Computed values

Formula & Symmetry & Functional & Result \\
\hline
TaVMo6 & P4/mmm & r²SCAN & a-axis lattice constant 4.448 Å; cell parameter along the c axis 6.295 Å \\
ordered HfS0.5Se1.25Te0.25 & Pm, monoclinic & r2SCAN+D3(BJ) & a-axis lattice constant 6.482 Å; cell parameter along the b axis 3.747 Å; cell parameter along the c axis 12.60 Å \\